Computed values

compound & case & theory & remark & result \\
\hline
amorphous In-Ga-Zn oxide (In:Ga:Zn = 1:3:6) & Zn atom (bonded to 5 O at 2.00 to 2.21 Å), defect-free, quenched sample 1 & LAK on r²SCAN geometries & such values missed their lab check; a learned potential made the glass; the sign means little, as η is near 1 & ⁶⁷Zn quadrupole coupling constant (C_Q) -19.4 MHz \\
amorphous In-Ga-Zn oxide (In:Ga:Zn = 2:2:1) & Zn atom (bonded to 4 O at 1.91 to 2.02 Å), defect-free, quenched sample 8 & r²SCAN with semicore states & such values missed their lab check; a learned potential made the glass & ⁶⁷Zn quadrupole coupling constant (C_Q) 18.0 MHz \\
amorphous Ga-Zn oxide (Ga:Zn = 5:1) & Zn atom (bonded to 4 O; to 5 O without the defect; 2.63 Å from the defect) at an O vacancy (charge 0; the missing O was bonded to 2 Ga and 2 Zn; nearest metals Ga at 1.5 Å, Ga at 1.7 Å, Zn at 2.5 Å, Zn at 2.6 Å and Ga at 3.3 Å) & HSE06 on r²SCAN geometries & such values missed their lab check; a learned potential made the glass & ⁶⁷Zn quadrupole coupling constant (C_Q) 19.4 MHz \\
amorphous ternary oxide containing gallium and zinc in a mole ratio of 1 to 5 & Zn atom (with a share of the trapped electrons; neighbours O at 1.92 and 2.00 Å; nearest metal Ga at 2.34 Å; 4.21 Å from the defect) at an O vacancy holding one H (charge -1; as H on metal; the missing O was bonded to 2 Ga and 1 Zn; nearest metals Ga at 1.7 Å, Zn at 1.8 Å, Ga at 2.5 Å, Zn at 3.1 Å and Zn at 3.3 Å) & r²SCAN & such values missed their lab check; a learned potential made the glass; metals trap two of the electrons, and in HSE06 such forms are almost never as stable as charge +1 & ⁶⁷Zn quadrupole coupling constant (C_Q) 46.7 MHz; electric field gradient asymmetry parameter 0.32 \\
amorphous In-Ga-Zn oxide (In:Ga:Zn = 4:2:3) & Zn atom (neighbours O at 1.91, 1.99, 2.00 and 2.03 Å; nearest metal Zn at 2.76 Å; 2.0 Å from the defect) at an O vacancy (charge +2; the missing O was bonded to 2 In, 1 Ga and 1 Zn; nearest metals Zn at 2.0 Å, In at 2.3 Å, In at 2.4 Å, Ga at 2.5 Å and Ga at 2.7 Å) & LAK on r²SCAN geometries & such values missed their lab check; a learned potential made the glass & ⁶⁷Zn quadrupole coupling constant (C_Q) 37.1 MHz; electric field gradient asymmetry parameter 0.39 \\
a-InGaZnO₄ model prepared by cooling at 270 K/ps & Zn atom (neighbours O at 1.98, 2.07, 2.12 and 2.17 Å; H at 1.73 Å; nearest metal Zn at 2.78 Å; 1.73 Å from the defect) at interstitial H (charge -1; as H on metal; nearest metals Zn at 1.7 Å, In at 1.9 Å, Zn at 2.6 Å, Ga at 2.8 Å and Ga at 3.0 Å) & LAK on r²SCAN geometries & such values missed their lab check; a learned potential made the glass; usually not the lowest form at this charge; the sign means little, as η is near 1 & ⁶⁷Zn quadrupole coupling constant (C_Q) -10.9 MHz; electric field gradient asymmetry parameter 0.99 \\
amorphous indium gallium zinc oxide with an atomic ratio of In:Ga:Zn = 4:1:1 & Zn atom (bonded to 3 O; to 4 O without the defect; 2.27 Å from the defect) at an O vacancy (charge 0; the missing O was bonded to 3 In and 1 Zn; nearest metals In at 1.7 Å, In at 2.1 Å, Zn at 2.3 Å, In at 2.4 Å and Zn at 3.3 Å) & r²SCAN & such values missed their lab check; a learned potential made the glass; it may ionize in a larger cell & ⁶⁷Zn quadrupole coupling constant (C_Q) 39.4 MHz; electric field gradient asymmetry parameter 0.84 \\
amorphous ternary oxide containing indium and zinc in a mole ratio of 1 to 3 & Zn atom (bonded to 5 O; to 4 O without the defect; 3.66 Å from the defect) at an O vacancy (charge 0; the missing O was bonded to 2 In and 2 Zn; nearest metals Zn at 1.5 Å, In at 1.9 Å, In at 2.4 Å, Zn at 2.6 Å and Zn at 3.0 Å) & HSE06 on r²SCAN geometries & such values missed their lab check; a learned potential made the glass; it may ionize in a larger cell; includes a lasting rearrangement of the glass & ⁶⁷Zn quadrupole coupling constant (C_Q) -18.4 MHz \\
amorphous In-Ga-Zn oxide (In:Ga:Zn = 5:1:6) & Zn atom (bonded to 4 O; 3.49 Å from the defect) at interstitial H (charge +1; as a hydroxyl; nearest metals In at 2.6 Å, In at 2.6 Å, In at 2.7 Å, In at 2.8 Å and Zn at 3.5 Å) & HSE06 on r²SCAN geometries & such values missed their lab check; a learned potential made the glass; includes a lasting rearrangement of the glass & ⁶⁷Zn quadrupole coupling constant (C_Q) 21.2 MHz \\
amorphous In-Zn oxide (In:Zn = 1:5) & Zn atom (bonded to 4 O at 1.93 to 2.05 Å), defect-free, quenched sample 1 & r²SCAN & such values missed their lab check; a learned potential made the glass & ⁶⁷Zn quadrupole coupling constant (C_Q) 19.3 MHz; electric field gradient asymmetry parameter 0.61 \\
amorphous indium gallium zinc oxide with an atomic ratio of In:Ga:Zn = 1:2:1 & Zn atom (neighbours O at 1.92, 1.92, 2.08 and 2.09 Å; nearest metal In at 3.21 Å; 2.5 Å from the defect) at interstitial H (charge +1; as a hydroxyl; nearest metals Zn at 2.5 Å, Zn at 2.5 Å, Zn at 2.5 Å, Ga at 3.2 Å and Ga at 3.2 Å) & r²SCAN & such values missed their lab check; a learned potential made the glass & ⁶⁷Zn quadrupole coupling constant (C_Q) -28.2 MHz; electric field gradient asymmetry parameter 0.25 \\
amorphous indium gallium zinc oxide with an atomic ratio of In:Ga:Zn = 3:1:1 & Zn atom (neighbours O at 1.89, 1.95 and 1.99 Å; H at 1.76 Å; nearest metal Zn at 2.77 Å; 1.76 Å from the defect) at an O vacancy holding one H (charge -1; as H on metal; the missing O was bonded to 2 In and 1 Zn; nearest metals In at 1.6 Å, In at 2.1 Å, In at 2.2 Å, Zn at 2.6 Å and Zn at 3.1 Å) & HSE06 on r²SCAN geometries & such values missed their lab check; a learned potential made the glass; it may ionize in a larger cell; metals trap two of the electrons, and in HSE06 such forms are almost never as stable as charge +1 & ⁶⁷Zn quadrupole coupling constant (C_Q) -25.3 MHz; electric field gradient asymmetry parameter 0.79 \\
amorphous indium gallium zinc oxide with an atomic ratio of In:Ga:Zn = 5:1:3 & Zn atom (bonded to 3 O and 1 H; to 4 O without the defect; 1.80 Å from the defect) at an O vacancy holding one H (charge +1; as H on metal; the missing O was bonded to 1 Ga and 2 Zn; nearest metals Ga at 1.8 Å, Zn at 2.0 Å, Zn at 2.3 Å, Zn at 2.9 Å and Zn at 3.2 Å) & HSE06 on r²SCAN geometries & such values missed their lab check; a learned potential made the glass & ⁶⁷Zn quadrupole coupling constant (C_Q) 22.0 MHz \\
amorphous ternary oxide containing gallium and zinc in a mole ratio of 1 to 2 & Zn atom (bonded to 5 O; to 4 O without the defect; 3.16 Å from the defect) at interstitial H (charge +1; as a hydroxyl; nearest metals Zn at 2.3 Å, Zn at 2.4 Å, Ga at 2.5 Å, Zn at 2.5 Å and Zn at 2.6 Å) & r²SCAN & such values missed their lab check; a learned potential made the glass & ⁶⁷Zn quadrupole coupling constant (C_Q) 18.2 MHz; electric field gradient asymmetry parameter 0.66 \\
amorphous ternary oxide containing gallium and zinc in a mole ratio of 2 to 1 & Zn atom (bonded to 5 O at 1.91 to 2.49 Å), defect-free, melt-quenched sample 2 & r²SCAN & such values missed their lab check; a learned potential made the glass & ⁶⁷Zn quadrupole coupling constant (C_Q) -28.1 MHz; electric field gradient asymmetry parameter 0.52 \\
amorphous indium gallium zinc oxide with an atomic ratio of In:Ga:Zn = 1:1:2 & Zn atom (bonded to 4 O at 1.94 to 2.19 Å), defect-free, melt-quenched sample 2 & LAK on r²SCAN geometries & such values missed their lab check; a learned potential made the glass & ⁶⁷Zn quadrupole coupling constant (C_Q) 26.1 MHz \\